Simulation summary

When Ir3Ge7-type trimolybdenum heptaantimonide is calculated with HSE06+D3, the m_spin(Mo) is 0.00 μ_B.
When molybdenum(II) iodide in Cmce, No. 64 is calculated with r²SCANh, the m_spin(Mo) is 0.00 μ_B.
We ran PBE+D3 on MoF5 in C2/m (remark: D3 may have made this false) and found that its m_spin(Mo) is 0.44 μ_B.
When GaMo4S8 in F-43m, No. 216 is calculated with PBE, the m_spin(Mo) is 0.16 μ_B.
When molybdenum(III) sulfide in P2_1/m, No. 11 is calculated with PBE0, the m_spin(Mo) is 0.17 μ_B.
We ran revPBE+D3 on monoclinic MoO2 in P21/c and found that its m_spin(Mo) is 0.00 μ_B.
We ran HSE06 on Mo5Ge3 in P6_3/mcm, No. 193 and found that its m_spin(Mo) is 0.44 μ_B.